Computed values

## hydroxylated α-Al2O3(0001), with 15.3 bridging OH per nm², Al atom (bonded to 3 O, and to O of the surface) of intact adsorbed Al(OMe)3, coverage 0.73 per nm²
PBEsol ΔSCF on r2SCAN+rVV10 geometries results
remark: not checked against measurements
core-level Al 2p3/2 binding-energy shift (relative to Al bonded to 3 O in gaseous Al(OMe)3): -1.93 eV